Calculated properties

Q: What does hybrid DFT (HSE06) give for monoclinic (P21/c) ZrO2 with Co on 9.38% of the cation sites and compensating vacancies on 4.69% of the O sites (stress-free, one quasi-random Zr29Co3O61 cell) (remark: not checked against measurements)?
A: The theoretical band gap (counting any defect levels) is 4.2 eV.